At the r2SCAN level, HfTa3 (space group P-6m2) shows a mean atomic volume of 19.3 Å^3/atom.
According to HSE06@PBE, chalcopyrite AgAlSe2 (space group I-42d) (+1.5% biaxial strain in the (110) plane) has a calculated energy band gap of 2.06 eV. Experiment gives unstrained AgAlSe2 (chalcopyrite, I-42d) a band gap of 2.55 eV.